the reaction AlH2(iPr-amd)* → AlH(iPr-amd)* + H* on Al/Cu-terminated η2-CuAl(001) (axes b < c < a) (iPr-amd: N,N'-diisopropylacetamidinate) was studied in r2SCAN+rVV10//rev-vdW-DF2 (remark: the same calculation in rev-vdW-DF2 missed its lab check), where its transition-state energy relative to the adsorbed reactant equals 1.12 eV and its ETS − E(gas-phase reactant) equals -1.39 eV.

the reaction Ru(CH2CHCHCH2)(CO)3* → Ru(CH2CHCHCH)(CO)3* + H* on Ru(0001) precovered with 1.9 CH2CHCHCH2 per nm² (1.59 nm² cell) was studied in optB88-vdW//rev-vdW-DF2 (remark: the same calculation in rev-vdW-DF2 missed its lab check on clean surfaces' barriers; a ligand is bound by another atom than usual), where its transition-state energy relative to the adsorbed reactant equals 0.35 eV.

Within rev-vdW-DF2, the reaction Ir(MeCp)(cod)* → Ir(cyclo[CCH2CH2CHCHCH2CH2CH])(MeCp)* + H* on Ir(211) precovered with 1.1 (MeCp) per nm² (1.82 nm² cell, cod: 1,5-cyclooctadiene) (remark: this method missed its lab check on clean surfaces' barriers; an adsorbate's ring lies on the surface, and has nearly left its metal) is found to have a transition-state energy relative to the adsorbed reactant of 0.16 eV.

the reaction Rh(acac)(cod)* → Rh(cod)* + acac* on Rh(111) precovered with 23.5 B per nm² (1.57 nm² cell, acac: acetylacetonate, cod: 1,5-cyclooctadiene) was studied in rev-vdW-DF2 (remark: this method missed its lab check on clean surfaces' barriers; the surface itself rearranges; an adsorbed state may be short-lived; the layer has a lower arrangement that the search missed; the barrier may be far too high, as the path may not begin at the reactant's lowest pose; the saddle has no imaginary mode on a rigid slab; the search may have missed a lower arrangement of the layer; DFT didn't follow the whole path; the saddle is mainly another motion than the bond's breaking), where its transition-state energy relative to the adsorbed reactant equals 0.47 eV.